We ran DFT-PBEsol on neutral Ir on the La site (4-fold site) in La-Ir-Au compound La₃IrAu (Cmcm, orthorhombic) (30-atom supercell) and found that its N(E) within ~0.4 eV of E_F is 0.879 states/eV per atom.
When neutral C at an interstitial site in Sc-Zr-Ga compound Sc₂ZrGa₉ (P4/mmm, tetragonal) (48-site supercell, all Δμ = 0 relative to the elemental phases) is calculated with SG4 (remark: doubtful: it includes the strain energy of another functional's geometry), the defect formation energy is 1.96 eV.
We ran DFT-PBEsol on the (10-11) surface of Ti2N (P-31m) (9.7 Å film) and found that its E_vac − E_F is 3.04 eV.
We ran mBEEF on the (100) surface of ZrAu3 (Pmmn) (7.2 Å film) and found that its E_vac − E_F is 4.64 eV.
We ran r2SCAN+D3(BJ)+SOC on Cs2SCl4Br2 (I4/mmm) and found that its heat of formation is -1.27 eV per atom.
When the (100) face of Ba₂Cu₃Se₂O₂ (I4/mmm, tetragonal) (d_slab = 8.0 Å) is calculated with DFT-r2SCAN, the surface energy γ is 0.70 J/m^2.
When Na incorporated on the Zr sublattice (8-fold site) in zirconium copper antimonide Zr₅CuSb₃ (P6₃/mcm, hexagonal) (sublattice concentration 1/20) is calculated with DFT-HSE06, the N(E) within ~0.4 eV of E_F is 0.431 states/eV per atom.
When a neutral Fe vacancy (site 1 of 3) in ScHf2Fe9 (R-3m) (36-atom cell) is calculated with DFT-r2SCAN, the N(E) within ~0.4 eV of E_F is 0.598 states/eV per atom, the spin polarization near E_F is -35.42 %, the total magnetic moment per cell is 52.83 μ_B and the largest local magnetic moment (spin contribution) is 2.752 μ_B.